[r2SCAN+rVV10] α-cristobalite SiO2(101) with a single-silanol density of 4.9 × 10^14 cm⁻², etch step (*O)3Si(OH) + HF(g) + NH3(g) → (*O)3SiF + H2O(g) + NH3(g) (HF replacing OH, with NH3 as the proton's relay), 1.63 nm^2 surface supercell (remark: not checked against measurements; a proton is already shared or passed in the adsorbed state; other bonds change too): initial-state coadsorption energy E_coads for both molecules (negative values indicate binding) = -1.86 eV